Simulation summary

Crystal & Symmetry & System & Method & Remark & Net spin moment of the cell [μB] & Largest spin moment on one atom [μB] \\
\hline
Na3CaLuSe4 & P-43m & neutral Na-on-Lu antisite, 36-atom cell & PW91 & - & 2.001 & 0.186 \\
Cu2ScGaO4 & P-3m1 & Cd substituting for Cu, 12.5% Cd & DFT-PBEsol & doubtful: the moment doesn't fit the electron count, so bands are partly filled on this k-mesh & 0.501 & 0.084 \\
rhombohedral Zn₃Ga₂O₆ & R3m & N-for-O substitution (site 5 of 6), doped with 5.56% nitrogen & PBE+D3 & - & 1 & 0.516 \\
orthorhombic lithium hydrosulfide & Pmc2₁ & neutral H monovacancy (site 2 of 2), periodic cell with 24 atoms & DFT-PBEsol & - & 1 & 0.166 \\
rhombohedral ordered Ge₀.₅Si₂.₅N₄ & R3̄m & neutral N monovacancy (next to 4 Si), periodic cell with 28 atoms & PBEsol+D3(BJ) & doubtful & 0.422 & 0.075 \\
trigonal ordered Mg₀.₅Zn₀.₅O & P3m1 & Ga-for-Zn substitution (site 3 of 3), doped with 16.7% gallium & HSEsol & doubtful & 0.212 & 0.081 \\
rhombohedral InAlO₃ & R32 & Cd-for-Al substitution, doped with 12.5% cadmium & PBE+D3(BJ) & - & 1 & 0.109 \\
monoclinic ordered Sc₀.₂₅In₀.₅Al₀.₂₅N & C2/m & neutral Sc monovacancy, periodic cell with 32 atoms & DFT-r2SCAN & - & 2.922 & 0.234 \\
orthorhombic ordered Zr₀.₅Ti₀.₅O₂ & Pmma & neutral O self-interstitial, periodic cell with 48 atoms & LDA+U & - & 2 & 1.031 \\
monoclinic zirconium silicate & C2 & Ga-for-Si substitution, doped with 25% gallium & DFT-r2SCAN & - & 1 & 0.405 \\
theta-aluminum oxide & C2/m & Ge-for-Al substitution (4-fold site), doped with 12.5% germanium & DFT-r2SCAN & - & 1 & 0.173 \\
LiInO2 & I41/amd & Ti substituting for In, 25% Ti & DFT-r2SCAN & doubtful: the moment doesn't fit the electron count, so bands are partly filled on this k-mesh & 0.819 & 0.663 \\